Calculated properties

Task: estimate the HSE result for the (10-10) surface of YNiIn [P-62m] (6.4 Å film).
Answer: workfunction 2.9 eV

Task: estimate the HSE result for the (100) Al₂Ti₂Hf surface [P4/mbm, tetragonal] (thickness t = 7.4 Å).
Answer: workfunction 3.9 eV

Task: estimate the HSE result for a (10-10)-oriented surface of MnGe (manganese monogermanide) [P6/mmm, hexagonal] (thickness t = 7.2 Å).
Answer: workfunction 4.4 eV

Task: estimate the r²SCAN result for the (101) SnHf₄Ge surface [P4/mcc, tetragonal] (thickness t = 4.2 Å).
Answer: workfunction 3.8 eV

Task: estimate the SCAN+rVV10 result for a (10-10) film of Hf6AgSb2 (about 13 Å thick (on the ordered crystal's own axes), with Zr for the outermost Hf).
Answer: workfunction 4.0 eV

Q: What does r2SCAN+SOC give for the (101) surface of TaSn2 [I4/mcm] (6.5 Å film) (remark: doubtful: the cells may differ in a second way, such as a distortion that only some of them made, so their differences needn't come from the stated change)?
A: The workfunction is 4.3 eV.

Task: estimate the r²SCAN result for a neutral vacant S site (next to 1 Pt and 2 Sn) in a sheet of PtSnTaS₆ (calculated in a cell of 27 atoms) (remark: doubtful).
Answer: workfunction 5.3 eV

Q: What does r²SCAN give for the (100) Co₂CaSi₂ surface [I4/mmm, tetragonal] (thickness t = 7.7 Å)?
A: The workfunction is 4.1 eV.

Q: What does r²SCAN give for the (100) NiPdCaP₂ surface [I-4m2, tetragonal] (thickness t = 8.0 Å)?
A: The workfunction is 3.9 eV.

Task: estimate the mBEEF result for the (11-20) Al₃CuNi surface [R3m, rhombohedral] (thickness t = 5.5 Å).
Answer: workfunction 4.5 eV

Q: What does DFT-LDA give for a sheet of Hf2TaS3Se3 [R3] (1 layer) (remark: doubtful)?
A: The workfunction is 5.2 eV.

Task: estimate the HISS result for the (101) Zn₃La₂Ba surface [P4/mmm, tetragonal] (thickness t = 14.3 Å).
Answer: workfunction 2.7 eV

Q: What does OFR2 give for the (100) surface of Pd4Au2Cu5 [C2/m] (12.8 Å film)?
A: The workfunction is 4.7 eV.

Task: estimate the HSE result for a (001) film of Ni5GeAs2 (about 11 Å thick (on the ordered crystal's own axes)).
Answer: workfunction 5.2 eV

Task: estimate the GGA-PBEsol result for the (110) AlFe₂W surface [P4/mmm, tetragonal] (thickness t = 8.1 Å).
Answer: workfunction 4.9 eV

Task: estimate the GGA-PBEsol result for the (110) surface of CaIr2Sn2 [P4/nmm] (4.4 Å film).
Answer: workfunction 3.8 eV